Computed values

At the r2SCAN level, TiNi12Sn3 (space group P4/mmm) shows a lightness (L*) of 83, a redness (a*) of 3, a b* coordinate in CIELAB colour space of 7 and a chroma C* of 7.
According to r2SCAN, Ga3PtPdRhSc3 (space group P-6, hexagonal) has a density of states at the Fermi energy of 0.68 per eV per atom.